Calculated properties

## HfGaS in P4/nmm, neutral S-on-Ga antisite, 48-atom cell
DFT-r2SCAN results
remark: doubtful
density of states N(E) averaged over approximately E_F ± 0.4 eV: 0.240 states/eV per atom